crystal  system  theory  remark  result
amorphous oxide with a metal composition of In:Ga:Zn = 1:3:2  O atom (bonded to 2 Ga and 1 Zn; 2.87 Å from the defect) at an O vacancy (charge 0; the missing O was bonded to 2 Ga and 1 Zn; nearest metals Ga at 1.5 Å, Ga at 1.8 Å, Zn at 2.7 Å, Ga at 3.4 Å and Zn at 3.5 Å)  r2SCAN  such values missed their lab check; a learned potential made the glass; the sign means little, as η is near 1  ¹⁷O quadrupolar coupling constant C_Q 3.78 MHz; asymmetry parameter η of the electric field gradient tensor 0.92
Cl atom elimination from RhClBr upon gas-phase electron capture to leave the RhBr⁻ anion  -  r²SCAN-D4//ωB97X-D3(BJ)  not checked against measurements  thermodynamic threshold (T = 0 K) 1.74 eV
La-doped HfO₂/SiO₂ dielectric stack on the (001) surface of silicon  O atom (bonded to 2 Si at 1.65 to 1.66 Å with an angle of 140°; 1.7 Å from the defect's centre; at the Si/SiO2 interface at the channel's lower face) at a Si dangling bond (backed by two Si and one O) (charge 0; spin moment 1 μB; 0.4 Å into the Si from the Si/SiO2 interface at the channel's lower face) in a stack  PBEsol ΔSCF on HSE06 geometries  atoms' shifts narrowly missed their lab check; one small model of the interface; the mean of any spin-split line  O 1s core-level shift relative to the mean binding energy inside the defect-free amorphous SiO₂ on the channel's upper face -1.27 eV
extra La atom in hydrogenated amorphous silicon carbide (SiC:H) with 42% H  charge state q = +1, electron chemical potential at midgap, average over the cells' most stable sites  r2SCAN  not checked against measurements; the glass is a bond-switching model  incorporation energy with respect to bulk La 0.27 eV; solution energy relative to a free La atom -3.66 eV
a-In-Ga-O (cation ratio In:Ga = 1:2)  Ga atom (bonded to 4 O; 3.57 Å from the defect) at an O vacancy holding one H (charge -1; as H on metal; the missing O was bonded to 1 In and 3 Ga; nearest metals In at 2.0 Å, Ga at 2.1 Å, Ga at 2.2 Å, Ga at 2.4 Å and Ga at 3.2 Å)  HSE06 on r²SCAN geometries  such values missed their lab check; a learned potential made the glass; metals trap two of the electrons, and in HSE06 such forms are almost never as stable as charge +1  ⁷¹Ga NMR quadrupolar coupling parameter C_Q 17.1 MHz
threefold-coordinated Ga atom with one dangling bond and three N neighbours, near the interface between SiO₂ and the polar faces of GaN  0.7 Å into the GaN from interface 1, the Ga face, (0001), of GaN against SiO2, total charge 0, reaction: Ga• + H2 → Ga-H + H  r2SCAN  one path at one site in one model; the released atom ends up bonded, not free; not checked against measurements  Ea,fwd 0.81 eV; ETS − EFS 0.23 eV; reaction energy, ΔE 0.59 eV
a-Ga-Zn-O (cation ratio Ga:Zn = 1:5)  Zn atom (bonded to 4 O; 2.50 Å from the defect) at interstitial H (charge -1; as a hydroxyl; nearest metals Zn at 2.5 Å, Zn at 2.6 Å, Zn at 2.7 Å, Zn at 3.0 Å and Zn at 3.0 Å)  HSE06 on r²SCAN geometries  such values missed their lab check; a learned potential made the glass; it may ionize in a larger cell; metals trap two of the electrons, and in HSE06 such forms are almost never as stable as charge +1; the sign means little, as η is near 1  ⁶⁷Zn quadrupole coupling constant (C_Q) -32.5 MHz
CF₄ on a Si(100)-(2×1) slab whose dimer atoms each carry one F  undissociated, 0.85 molecules/nm²  r²SCAN+rVV10  -  shortest nonbonded F···F distance between adsorbate and surface 2.79 Å; largest-magnitude change in C-F bond length on adsorption (signed) 0.018 Å